First-principles data

Calculations on the removal of one surface atom as HfF4(g) on F-substituted m-HfO2(-111), initially bare, with 5.3 O per nm² removed and 2 F added for each (1.31 nm² cell) with rev-vdW-DF2//r²SCAN+rVV10 (remark: not checked against measurements; an upper bound) yield a ΔE_removal at the most favorable site found, with any ligands drawn from the surface of 4.46 eV. With HSE06//r²SCAN+rVV10, we obtain for the removal of one surface atom as SiBr(g) on Si0.5Ge0.5(100)-(2×1), with one H on each dimer atom, after replacing 3.3 H per nm² by Br (1.23 nm² cell) (remark: not checked against measurements; an upper bound; one random arrangement of the alloy) a ΔE_removal at the most favorable site found, with any ligands drawn from the surface of 5.52 eV. Calculations on the removal of one surface atom as SiF2(g) on Si(111), with one H on each top Si atom, after replacing 7.8 H per nm² by F (1.15 nm² cell) with rev-vdW-DF2//r²SCAN+rVV10 (remark: not checked against measurements; an upper bound) yield a ΔE_removal at the most favorable site found, with any ligands drawn from the surface of 4.36 eV.